Relaxed structures from a DFT study of these cases:
- C on O's site with added H near the interface of amorphous HfO2 on amorphous InGaZn4O7
- C on O's site near the interface of amorphous HfO2 on amorphous InGaZn4O7

They can include metastable forms and reference structures, such as a clean host or a free molecule. Learned potentials proposed many of the starting structures, and made any amorphous part.

A periodic cell (CGa11HHf40In11O156Zn44, charge +5), relaxed in r2SCAN:
264
Lattice="11 0 0 0 11 0 0 0 26.5684" pbc="T T T"
O 4.415 8.632 0.109
O 10.982 7.205 0.55
O 2.971 6.498 0.63
O 9.719 9.563 0.835
In 1.385 2.624 0.875
O 6.771 9.004 0.942
Zn 7.35 7.145 1.135
O 1.921 10.058 1.105
Zn 0.065 10.891 1.166
O 6.171 5.604 1.305
Zn 2.907 8.399 1.422
O 5.209 0.025 1.547
Zn 5.857 1.869 1.482
O 1.27 4.57 1.506
In 7.975 10.547 1.623
Zn 4.388 5.957 1.964
Zn 3.341 0.147 2.104
O 10.79 1.637 2.065
Zn 10.135 7.909 2.197
O 7.739 1.495 2.269
O 2.558 1.884 2.462
O 5.255 3.368 2.511
Zn 5.558 9.161 2.549
O 8.816 4.163 2.704
Zn 6.844 4.407 2.729
Ga 9.216 2.406 2.824
O 8.387 7.3 2.813
O 4.244 7.822 2.81
Zn 1.413 5.21 3.289
O 3.394 5.469 3.638
O 7.032 9.996 3.601
Zn 0.925 1.877 3.737
O 0.028 6.497 3.675
In 3.661 3.245 3.761
O 10.279 9.181 3.869
O 3.923 10.55 3.928
In 8.957 5.731 4.16
Zn 5.708 0.242 4.366
O 9.876 1.871 4.534
O 1.657 3.542 4.467
Ga 3.657 7.13 4.504
O 2.157 8.323 4.524
Zn 8.177 8.721 4.516
O 6.988 4.897 4.649
Zn 10.119 10.936 4.681
Ga 0.368 7.935 4.78
O 1.226 0.301 5.047
O 4.973 2.065 5
Ga 2.681 10.023 5.118
Zn 6.298 3.369 5.51
O 8.188 7.196 5.714
O 4.988 7.383 5.72
O 9.933 4.928 5.895
Zn 0.917 4.639 5.972
O 8.831 10.345 6.019
Zn 9.461 3.041 6.124
Zn 6.447 6.136 6.142
O 5.921 10.835 6.372
O 2.192 5.984 6.469
Ga 1.122 1.323 6.617
O 0.004 7.902 6.569
Zn 4.595 1.319 6.743
O 7.673 2.394 6.73
Ga 7.631 0.476 6.838
Zn 5.288 8.976 6.762
O 3.25 9.512 6.817
O 0.348 2.928 6.955
O 5.285 4.472 6.951
Zn 10.08 9.506 7.307
O 2.787 1.131 7.384
In 9.379 6.518 7.35
Zn 3.622 5.226 7.502
O 0.134 0.147 7.671
Zn 1.783 7.475 7.674
O 7.546 5.493 8.069
O 6.271 8.275 8.392
Ga 2.549 10.384 8.35
O 5.136 1.984 8.535
In 6.528 3.6 8.466
O 7.721 0.186 8.632
Zn 0.581 3.822 8.736
O 10.688 5.558 8.739
O 9.368 8.336 8.74
O 3.484 6.782 8.932
O 1.471 8.956 8.919
O 2.536 4.043 9.034
Zn 3.252 2.256 9.217
Zn 5.751 0.404 9.401
Ga 0.121 0.831 9.386
Zn 4.546 8.3 9.446
O 4.122 10.194 9.502
In 6.617 6.41 9.698
In 7.694 9.268 9.74
O 1.935 0.699 9.763
O 10.552 2.502 9.768
Zn 8.319 1.248 10.286
O 5.328 4.769 10.252
In 10.865 8.891 10.32
O 7.339 2.982 10.405
O 10.019 10.819 10.414
In 3.29 5.426 10.509
Ga 10.255 5.857 10.466
O 8.387 6.072 10.895
O 5.928 8.01 10.944
O 6.854 10.901 10.907
O 3.937 1.883 11.209
O 0.436 7.07 11.181
In 3.155 10.846 11.303
Zn 5.538 3.131 11.505
Zn 8.391 4.194 11.506
O 8.896 8.765 11.483
Zn 10.716 2.501 11.721
O 10.38 4.441 11.683
O 1.53 9.702 11.959
O 2.225 4.606 12.203
O 3.706 6.901 12.202
Zn 1.976 7.844 12.203
O 9.059 1.514 12.258
Zn 2.595 2.72 12.282
Zn 9.1 10.475 12.382
Zn 8.402 7.267 12.548
Ga 5.121 8.038 12.649
O 4.512 9.929 12.746
Zn 6.186 10.944 12.663
O 1.003 1.681 12.908
O 6.126 1.878 13.144
Zn 0.424 5.354 13.098
O 5 4.168 13.349
Ga 7.952 2.253 13.479
O 8.079 4.111 13.494
O 6.615 7.185 13.537
Zn 3.442 5.36 13.58
Zn 0.928 10.692 13.639
Zn 6.49 5.198 13.842
O 7.62 10.432 13.83
O 9.636 6.439 13.857
O 1.477 6.976 13.87
O 10.221 9.697 13.958
O 3.072 2.509 14.261
Zn 10.805 7.893 14.379
O 10.863 4.016 14.661
Zn 3.979 10.172 14.713
Hf 4.956 2.464 14.768
O 4.574 8.196 14.762
Hf 1.18 2.512 14.928
O 2.131 9.678 14.935
C 7.916 1.643 15.323
H 6.309 10.226 15.341
Hf 9.254 5.074 15.378
Hf 8.805 9.927 15.411
O 0.706 0.759 15.54
O 3.164 5.675 15.5
Hf 2.605 7.64 15.535
Hf 6.46 7.609 15.644
O 7.157 5.671 15.704
O 4.656 0.618 15.776
O 8.917 1.078 15.924
O 6.805 1.69 15.935
O 8.479 8.022 15.895
O 5.087 3.777 16.238
O 0.697 7.843 16.219
O 6.614 9.785 16.156
O 8.391 3.64 16.558
O 1.888 3.222 16.714
O 10.189 9.803 16.799
Hf 1.258 10.265 16.91
O 9.851 5.858 17.118
Hf 3.369 4.553 17.194
O 5.394 6.966 17.195
O 2.926 8.809 17.235
Hf 5.82 0.357 17.573
Hf 6.692 4.668 17.605
Hf 10.254 7.801 17.6
O 2.215 0.658 17.893
Hf 8.91 2.13 17.875
O 10.558 0.889 18.179
O 2.86 6.226 18.229
O 7.744 0.354 18.307
Hf 1.136 2.198 18.485
O 10.38 3.431 18.469
Hf 4.169 7.842 18.518
O 4.925 4.447 18.617
O 7.302 3.037 18.732
O 5.006 9.89 18.66
O 7.734 5.888 18.806
O 8.733 8.597 18.762
O 0.41 9.285 18.755
O 5.011 1.575 18.998
O 2.426 3.825 19.131
O 0.207 6.7 19.214
Hf 9.618 5.174 19.332
Hf 9.541 10.459 19.401
O 5.672 7.503 19.9
Hf 1.863 5.661 20.091
Hf 4.237 3.301 20.174
O 9.147 1.384 20.286
Hf 7.717 7.766 20.307
O 2.517 10.445 20.332
Hf 4.447 0.001 20.355
O 2.934 7.612 20.381
O 0.963 1.981 20.48
Hf 1.237 8.905 20.564
Hf 7.334 2.22 20.709
O 8.774 3.857 20.731
O 0.13 4.684 20.766
O 9.058 6.497 20.981
O 10.941 10.464 20.983
O 8.552 9.582 21.066
O 6.307 0.515 21.194
O 5.897 3.595 21.2
O 3.523 4.974 21.206
O 3.576 1.633 21.272
Hf 10.367 2.806 21.457
Hf 4.801 7.52 21.758
O 4.711 9.588 21.81
Hf 1.768 0.69 21.927
O 10.943 8.042 22.062
O 6.79 8.204 22.175
O 1.452 6.065 22.301
Hf 10.227 5.932 22.564
O 5.89 6.036 22.598
O 1.834 9.606 22.56
O 7.689 2.521 22.707
O 10.897 1.2 22.819
Hf 9.914 9.925 22.77
Hf 6.479 10.224 22.794
O 1.8 3.163 22.926
Hf 6.551 4.222 23.112
O 10.377 3.94 23.177
Hf 2.899 4.71 23.167
O 3.575 7.317 23.345
O 8.29 10.969 23.424
O 8.341 5.558 23.527
Hf 1.522 7.832 23.509
O 4.632 3.635 23.691
O 8.887 8.395 23.798
O 2.281 0.849 23.944
O 5.729 0.64 24.142
Hf 7.189 7.215 24.119
Hf 0.564 2.411 24.496
O 10.945 6.749 24.487
O 6.018 8.944 24.495
O 0.036 9.636 24.563
Hf 7.766 1.537 24.687
Hf 4.066 1.976 24.877
Zn 9.226 4.153 24.924
O 2.454 5.71 24.865
O 9.584 2.067 25.027
O 7.284 3.617 25.02
O 5.672 6.118 25.184
O 2.232 8.454 25.287
Hf 3.962 7.153 25.454
Hf 1.942 10.463 25.475
O 2.416 2.919 25.599
Hf 9.897 8.214 25.657
O 0.04 4.089 25.75
O 3.784 0.164 25.873
O 8.222 7.156 25.929
Hf 5.604 10.192 26.129
O 0.749 0.968 26.153
O 7.353 0.338 26.258
O 5.218 2.617 26.326
Zn 5.984 4.442 26.305
Hf 1.098 5.699 26.425

A periodic cell (CGa11HHf40In11O156Zn44, charge +5), relaxed in r2SCAN:
264
Lattice="11 0 0 0 11 0 0 0 26.5684" pbc="T T T"
O 4.428 8.636 0.118
O 2.984 6.504 0.631
O 0 7.206 0.551
O 9.731 9.559 0.839
In 1.385 2.63 0.871
O 6.785 9.006 0.943
Zn 7.356 7.145 1.126
O 1.93 10.061 1.106
Zn 0.075 10.892 1.158
O 6.179 5.602 1.303
Zn 2.91 8.401 1.414
O 5.218 0.027 1.546
Zn 5.865 1.872 1.478
O 1.284 4.576 1.508
In 7.986 10.552 1.615
Zn 4.397 5.965 1.962
Zn 3.348 0.153 2.097
O 10.794 1.637 2.066
Zn 10.142 7.914 2.192
O 7.746 1.497 2.269
O 2.56 1.889 2.463
O 5.267 3.364 2.522
Zn 5.562 9.17 2.538
O 8.823 4.166 2.705
Zn 6.851 4.41 2.726
Ga 9.222 2.409 2.821
O 8.394 7.302 2.811
O 4.248 7.832 2.814
Zn 1.421 5.22 3.287
O 3.402 5.477 3.642
O 7.034 10.003 3.604
Zn 0.931 1.88 3.734
O 0.034 6.505 3.686
In 3.663 3.249 3.757
O 10.27 9.187 3.882
O 3.925 10.563 3.931
In 8.965 5.734 4.156
Zn 5.712 0.244 4.375
O 9.876 1.879 4.538
O 1.659 3.546 4.471
Ga 3.663 7.141 4.501
O 2.155 8.329 4.543
Zn 8.175 8.716 4.494
O 6.995 4.904 4.651
Zn 10.105 10.945 4.682
Ga 0.363 7.945 4.791
O 4.974 2.071 5.004
O 1.222 0.306 5.051
Ga 2.683 10.033 5.118
Zn 6.297 3.378 5.506
O 8.19 7.209 5.715
O 4.986 7.394 5.731
O 9.932 4.935 5.899
Zn 0.916 4.644 5.968
O 8.824 10.372 6.035
Zn 9.454 3.049 6.123
Zn 6.446 6.145 6.132
O 5.92 10.853 6.394
O 2.188 5.993 6.469
Ga 1.115 1.329 6.615
O 10.994 7.92 6.585
Zn 4.59 1.341 6.746
O 7.667 2.412 6.747
Zn 5.294 8.99 6.77
O 3.252 9.526 6.822
Ga 7.626 0.496 6.863
O 5.275 4.482 6.945
O 0.341 2.932 6.962
In 9.373 6.525 7.347
Zn 10.05 9.519 7.311
O 2.781 1.149 7.388
Zn 3.619 5.243 7.503
Zn 1.812 7.509 7.645
O 0.136 0.15 7.681
O 7.531 5.519 8.063
Ga 2.558 10.416 8.349
O 6.269 8.319 8.417
O 5.125 2.006 8.541
In 6.51 3.628 8.469
O 7.734 0.21 8.662
Zn 0.569 3.834 8.735
O 10.677 5.57 8.734
O 9.357 8.364 8.783
O 3.494 6.805 8.928
O 1.508 8.969 8.915
O 2.518 4.065 9.047
Zn 3.248 2.283 9.234
Zn 5.729 0.425 9.406
Ga 0.121 0.864 9.379
Zn 4.531 8.334 9.465
O 4.105 10.225 9.523
In 6.588 6.45 9.678
O 1.927 0.73 9.771
O 10.519 2.516 9.773
In 7.681 9.301 9.804
O 5.309 4.806 10.24
Zn 8.265 1.294 10.302
In 10.9 8.885 10.268
O 7.309 3.027 10.425
O 10.062 10.805 10.414
In 3.27 5.461 10.514
Ga 10.252 5.88 10.458
O 8.382 6.13 10.862
O 6.821 10.952 10.923
O 5.916 8.04 10.961
O 3.927 1.908 11.227
O 0.428 7.098 11.172
In 3.118 10.871 11.327
Zn 5.51 3.185 11.523
Zn 8.36 4.259 11.494
O 8.814 8.858 11.614
Zn 10.715 2.559 11.724
O 10.355 4.475 11.678
O 1.477 9.739 11.989
O 2.202 4.637 12.21
O 3.682 6.926 12.208
Zn 1.959 7.884 12.23
O 9.045 1.526 12.256
Zn 2.583 2.75 12.299
Zn 9.486 10.586 12.323
Zn 8.383 7.225 12.547
Ga 5.108 8.05 12.672
Zn 6.112 10.996 12.657
O 4.468 9.942 12.751
O 0.978 1.714 12.913
H 7.805 9.452 13.006
Zn 0.401 5.394 13.119
O 6.133 1.868 13.179
O 4.996 4.168 13.333
Ga 7.95 2.326 13.465
O 8.047 4.164 13.465
O 6.595 7.186 13.549
Zn 3.437 5.369 13.584
O 7.443 9.996 13.741
Zn 0.952 10.721 13.728
O 9.665 6.453 13.813
Zn 6.447 5.222 13.916
O 1.429 7.045 13.886
O 10.149 9.818 14.022
O 3.057 2.537 14.268
Zn 10.733 7.974 14.382
O 10.842 4.056 14.667
Hf 4.941 2.459 14.793
O 4.553 8.201 14.762
Zn 4.058 10.173 14.761
Hf 1.163 2.556 14.939
O 2.166 9.726 14.965
C 7.934 1.686 15.303
Hf 9.243 5.158 15.402
O 3.133 5.698 15.49
Hf 2.581 7.671 15.538
O 0.711 0.796 15.558
Hf 8.688 9.904 15.551
O 7.167 5.719 15.728
Hf 6.44 7.715 15.671
O 4.65 0.648 15.81
O 8.572 7.955 15.83
O 8.939 1.106 15.868
O 6.823 1.693 15.912
O 5.096 3.815 16.208
O 0.667 7.929 16.208
O 6.693 9.698 16.306
O 8.411 3.658 16.511
O 1.891 3.246 16.716
O 10.123 9.832 16.851
Hf 1.244 10.294 16.931
Hf 3.376 4.578 17.187
O 9.889 5.854 17.15
O 5.375 6.968 17.183
O 2.906 8.808 17.253
Hf 5.889 0.219 17.492
Hf 6.704 4.696 17.594
Hf 10.275 7.798 17.629
Hf 8.938 2.151 17.839
O 2.234 0.667 17.902
O 10.59 0.902 18.167
O 2.851 6.226 18.233
O 7.805 0.381 18.294
Hf 1.157 2.211 18.493
O 10.396 3.438 18.468
Hf 4.17 7.843 18.524
O 4.941 4.451 18.595
O 7.361 3.076 18.709
O 4.994 9.86 18.664
O 7.748 5.908 18.807
O 8.74 8.59 18.753
O 0.422 9.297 18.751
O 5.109 1.551 19.011
O 2.451 3.822 19.129
O 0.225 6.716 19.24
Hf 9.621 5.168 19.35
Hf 9.556 10.465 19.383
O 5.684 7.489 19.898
Hf 4.27 3.276 20.143
Hf 1.881 5.65 20.106
Hf 4.475 0.007 20.33
O 9.167 1.377 20.292
Hf 7.729 7.759 20.302
O 2.537 10.437 20.327
O 2.949 7.602 20.388
O 0.97 1.987 20.485
Hf 1.254 8.9 20.562
Hf 7.335 2.192 20.659
O 8.776 3.852 20.736
O 0.137 4.68 20.772
O 9.068 6.492 20.989
O 8.586 9.567 21.049
O 10.964 10.463 20.981
O 6.331 0.49 21.196
O 3.584 1.632 21.249
O 5.92 3.583 21.179
O 3.549 4.96 21.196
Hf 10.362 2.792 21.463
Hf 4.819 7.516 21.754
O 4.724 9.58 21.802
Hf 1.784 0.682 21.914
O 10.962 8.033 22.063
O 6.809 8.202 22.175
O 1.474 6.057 22.302
Hf 10.248 5.926 22.566
O 5.911 6.027 22.602
O 1.853 9.597 22.557
O 7.705 2.49 22.679
O 10.916 1.198 22.818
Hf 9.925 9.912 22.757
Hf 6.472 10.216 22.799
O 1.836 3.172 22.942
Hf 6.587 4.202 23.084
O 10.398 3.932 23.182
Hf 2.942 4.714 23.162
O 3.594 7.306 23.343
O 8.298 10.943 23.422
O 8.362 5.545 23.528
Hf 1.543 7.827 23.506
O 4.667 3.626 23.686
O 8.909 8.373 23.791
O 2.297 0.846 23.936
O 5.736 0.629 24.149
Hf 7.204 7.202 24.113
Hf 0.586 2.413 24.488
O 10.971 6.74 24.493
O 6.02 8.927 24.5
O 0.049 9.631 24.56
Hf 7.788 1.526 24.668
Hf 4.079 1.979 24.877
Zn 9.242 4.143 24.924
O 2.483 5.704 24.868
O 9.601 2.062 25.019
O 7.297 3.602 25
O 5.689 6.123 25.194
O 2.253 8.458 25.282
Hf 3.983 7.159 25.453
Hf 1.952 10.465 25.465
O 2.432 2.912 25.607
Hf 9.914 8.207 25.651
O 0.056 4.082 25.759
O 3.794 0.165 25.874
O 8.237 7.153 25.928
Hf 5.614 10.193 26.123
O 0.76 0.967 26.15
O 7.365 0.339 26.252
O 5.228 2.622 26.33
Zn 5.998 4.442 26.287
Hf 1.116 5.7 26.418

A periodic cell (CGa11HHf40In11O156Zn44, charge +4, net moment 1 μB), relaxed in r2SCAN:
264
Lattice="11 0 0 0 11 0 0 0 26.5684" pbc="T T T"
O 4.412 8.623 0.133
O 10.989 7.197 0.543
O 2.971 6.495 0.639
O 9.723 9.553 0.827
In 1.386 2.613 0.876
O 6.765 8.991 0.96
Zn 7.354 7.134 1.132
O 1.925 10.048 1.109
Zn 0.069 10.88 1.171
O 6.17 5.597 1.302
Zn 5.869 1.857 1.48
O 1.263 4.561 1.501
Zn 2.91 8.39 1.462
O 5.214 0.016 1.551
In 7.978 10.532 1.628
Zn 4.402 5.98 1.986
Zn 3.348 0.141 2.108
O 10.796 1.627 2.066
Zn 10.138 7.904 2.189
O 7.754 1.484 2.263
O 2.564 1.879 2.461
O 5.276 3.35 2.511
Zn 5.55 9.137 2.579
O 8.826 4.16 2.694
Zn 6.852 4.404 2.727
Ga 9.223 2.403 2.824
O 8.392 7.293 2.804
O 4.224 7.81 2.86
Zn 1.415 5.209 3.276
O 3.399 5.446 3.626
O 7.028 9.993 3.606
Zn 0.932 1.875 3.738
O 0.036 6.51 3.662
In 3.673 3.24 3.756
O 10.26 9.193 3.863
O 3.929 10.564 3.938
In 8.971 5.731 4.152
Zn 5.718 0.247 4.38
O 9.882 1.881 4.538
O 1.662 3.543 4.458
O 2.14 8.338 4.51
Zn 8.181 8.728 4.519
O 7.007 4.901 4.644
Ga 3.597 7.071 4.587
Zn 10.112 10.945 4.693
Ga 0.354 7.954 4.773
O 1.221 0.299 5.046
O 4.99 2.072 4.998
Ga 2.682 10.022 5.116
Zn 6.32 3.374 5.513
O 8.209 7.203 5.707
O 4.999 7.385 5.723
O 9.972 4.948 5.886
Zn 0.964 4.675 5.953
O 8.823 10.344 6.026
Zn 9.484 3.062 6.128
Zn 6.46 6.141 6.136
O 2.293 6.06 6.328
O 5.924 10.848 6.391
Ga 1.123 1.335 6.609
O 0.022 7.923 6.575
Zn 4.609 1.354 6.746
O 7.693 2.406 6.734
Zn 5.307 8.978 6.76
O 3.227 9.467 6.821
Ga 7.639 0.489 6.857
O 0.383 2.959 6.944
O 5.287 4.479 6.935
In 9.395 6.53 7.345
Zn 10.076 9.521 7.318
O 2.794 1.116 7.359
Zn 3.633 5.258 7.5
Zn 1.897 7.59 7.567
O 0.085 0.2 7.659
O 7.554 5.517 8.043
Ga 2.584 10.423 8.35
O 6.28 8.32 8.406
O 5.13 2.01 8.539
In 6.524 3.63 8.467
O 7.738 0.212 8.657
Zn 0.577 3.832 8.73
O 10.69 5.566 8.731
O 9.371 8.366 8.783
O 3.468 6.826 8.897
O 1.491 9.009 8.889
O 2.534 4.084 8.999
Zn 3.26 2.301 9.236
Zn 5.74 0.424 9.4
Ga 0.126 0.871 9.373
Zn 4.548 8.329 9.454
O 4.117 10.225 9.521
In 6.61 6.449 9.665
O 1.938 0.752 9.756
O 10.523 2.526 9.773
In 7.691 9.303 9.802
O 5.308 4.82 10.23
Zn 8.273 1.302 10.299
In 10.914 8.889 10.268
O 7.312 3.034 10.439
O 10.068 10.815 10.412
In 3.265 5.472 10.496
Ga 10.266 5.879 10.454
O 8.396 6.136 10.864
O 6.833 10.962 10.923
O 5.931 8.047 10.951
O 3.93 1.931 11.224
O 0.438 7.098 11.178
In 3.126 10.881 11.328
Zn 5.506 3.2 11.512
Zn 8.365 4.268 11.502
O 8.819 8.87 11.625
Zn 10.717 2.564 11.722
O 10.357 4.48 11.687
O 1.475 9.742 11.986
O 2.196 4.646 12.217
O 3.696 6.927 12.218
Zn 1.976 7.888 12.218
O 9.052 1.531 12.268
Zn 2.579 2.756 12.298
Zn 9.502 10.595 12.32
Zn 8.389 7.232 12.544
Zn 6.117 0 12.652
Ga 5.123 8.058 12.653
O 4.482 9.934 12.764
O 0.972 1.722 12.927
H 7.816 9.467 13.007
Zn 0.411 5.403 13.114
O 6.133 1.87 13.191
O 5.003 4.171 13.349
Ga 7.948 2.332 13.466
O 8.058 4.172 13.488
Zn 3.445 5.374 13.58
O 6.596 7.199 13.558
O 7.447 9.999 13.749
Zn 0.963 10.727 13.72
O 9.669 6.463 13.823
Zn 6.452 5.235 13.908
O 1.436 7.064 13.887
O 10.155 9.828 14.032
O 3.056 2.546 14.277
Zn 10.743 7.986 14.372
O 10.842 4.064 14.684
Hf 4.94 2.465 14.794
O 4.55 8.207 14.804
Zn 4.062 10.181 14.755
Hf 1.158 2.56 14.938
O 2.167 9.739 14.977
C 7.929 1.688 15.306
Hf 9.24 5.161 15.397
O 3.128 5.703 15.498
Hf 2.583 7.678 15.534
Hf 8.689 9.908 15.547
O 0.706 0.806 15.574
O 7.163 5.727 15.733
Hf 6.435 7.719 15.68
O 4.646 0.653 15.824
O 8.573 7.961 15.848
O 8.933 1.108 15.875
O 6.82 1.698 15.92
O 5.094 3.817 16.219
O 0.665 7.944 16.214
O 6.695 9.704 16.317
O 8.401 3.667 16.52
O 1.888 3.246 16.724
O 10.115 9.843 16.861
Hf 1.238 10.291 16.928
Hf 3.371 4.577 17.187
O 9.883 5.857 17.155
O 5.384 6.959 17.202
O 2.898 8.802 17.266
Hf 5.883 0.219 17.493
Hf 6.696 4.707 17.595
Hf 10.264 7.803 17.623
Hf 8.926 2.159 17.84
O 2.223 0.662 17.913
O 10.574 0.91 18.18
O 2.849 6.22 18.246
O 7.797 0.392 18.31
Hf 1.149 2.209 18.492
O 10.388 3.44 18.473
Hf 4.164 7.838 18.528
O 4.935 4.451 18.603
O 7.352 3.082 18.717
O 4.99 9.86 18.669
O 7.744 5.913 18.816
O 8.731 8.592 18.759
O 0.41 9.299 18.755
O 5.101 1.551 19.019
O 2.444 3.818 19.136
O 0.22 6.718 19.244
Hf 9.617 5.171 19.35
Hf 9.549 10.468 19.383
O 5.677 7.49 19.906
Hf 4.264 3.273 20.144
Hf 1.876 5.647 20.109
Hf 4.468 0.004 20.333
O 9.161 1.371 20.314
Hf 7.722 7.757 20.306
O 2.531 10.431 20.329
O 2.943 7.598 20.396
O 0.965 1.984 20.488
Hf 1.244 8.893 20.559
Hf 7.328 2.19 20.662
O 8.77 3.851 20.74
O 0.13 4.678 20.774
O 9.061 6.491 20.995
O 10.96 10.459 20.984
O 8.579 9.565 21.056
O 6.325 0.486 21.2
O 5.912 3.58 21.185
O 3.541 4.955 21.201
O 3.576 1.627 21.255
Hf 10.357 2.788 21.463
Hf 4.81 7.514 21.761
O 4.715 9.579 21.809
Hf 1.776 0.674 21.916
O 10.955 8.03 22.062
O 6.8 8.2 22.18
O 1.466 6.051 22.306
Hf 10.241 5.92 22.569
O 5.903 6.023 22.603
O 1.849 9.589 22.554
O 7.691 2.487 22.686
O 10.909 1.192 22.821
Hf 9.915 9.909 22.757
Hf 6.465 10.214 22.805
O 1.828 3.166 22.948
Hf 6.577 4.199 23.091
O 10.388 3.926 23.181
Hf 2.933 4.707 23.166
O 3.585 7.297 23.349
O 8.291 10.941 23.428
O 8.352 5.541 23.531
Hf 1.535 7.824 23.505
O 4.658 3.62 23.69
O 8.899 8.37 23.791
O 2.29 0.834 23.938
O 5.728 0.63 24.144
Hf 7.192 7.199 24.116
Hf 0.578 2.402 24.493
O 10.961 6.736 24.488
O 6.012 8.924 24.507
O 0.046 9.621 24.556
Hf 7.774 1.52 24.678
Hf 4.073 1.967 24.876
Zn 9.234 4.136 24.924
O 2.475 5.691 24.874
O 9.59 2.054 25.021
O 7.29 3.6 25.007
O 5.677 6.116 25.195
O 2.246 8.448 25.281
Hf 3.968 7.148 25.468
Hf 1.947 10.454 25.476
O 2.426 2.898 25.61
Hf 9.905 8.203 25.65
O 0.049 4.076 25.749
O 3.789 0.153 25.875
O 8.227 7.151 25.927
Hf 5.605 10.177 26.145
O 0.75 0.955 26.15
O 7.358 0.321 26.254
O 5.227 2.606 26.324
Zn 5.985 4.433 26.297
Hf 1.107 5.691 26.421
